Calculated properties

DFT-r2SCAN predicts that V3NbAl2N2 in P3m1 (+3% biaxial strain in the (11-20) plane) has a lattice parameter a of 2.937 angstrom, a unit cell dimension c of 13.89 angstrom, a theoretical density of 5.378 g/cm3, an average nearest-neighbor distance ⟨d_NN⟩ of 2.229 angstrom, a smallest first-neighbour distance of vanadium of 2.004 angstrom and a distance from vanadium to the furthest atom in its first coordination sphere of 2.048 angstrom.

DFT-r2SCAN predicts that NbVBr6 in Fm-3m (under an applied pressure of 1 GPa) has a total magnetic moment per atom of 0.25 μB per atom.

DFT-HSE06 predicts that YMn3Zn9 in C2/m (remark: not the ground state; doubtful: it includes the strain energy of another functional's geometry) has a heat of formation of -0.04 eV/atom.

DFT-HSE06 predicts that Sn2SiGeO8 in Pmma has a computed band gap of 3.58 eV.

DFT-PBEsol gives Co4RhNiAl6 in Imm2 (uniaxial ε_[001] = +1%, ε_⊥ = 0) a total magnetic moment per atom of 0.06 μB per atom.

DFT-PBEsol predicts that Ti2TaVN2 in P4mm (-0.5% isotropic strain within the (100) plane) has a cell volume per atom of 11.6 Å3/atom.

DFT-r2SCAN predicts that NbAlMo6 in P4/mmm (+3% isotropic strain within the (001) plane) has a lattice parameter a of 4.595 angstrom, a unit cell dimension c of 6.179 angstrom, a theoretical density of 8.852 g/cm3, an average nearest-neighbor distance ⟨d_NN⟩ of 2.763 angstrom, a smallest first-neighbour distance of aluminum of 2.780 angstrom and a distance from aluminum to the furthest atom in its first coordination sphere of 2.780 angstrom.

rev-vdW-DF2 gives Mo3VS8 in Imm2 a heat of formation of -1.03 eV/atom.